Computed values

## w-aluminum nitride, Sc$_{Al}$-S$_{N}$ pair, charge 0, spin 1/2, about Cs symmetry, nucleus: N with 4 Al at 1.87 to 1.91 Å, 5.34 Å from the atom with the most spin
DD-PBE0 on HSE06 geometries results
¹⁴N quadrupole coupling constant e²qQ/h: 0.36 MHz
Voronoi atomic spin population ρ: 0.004 electrons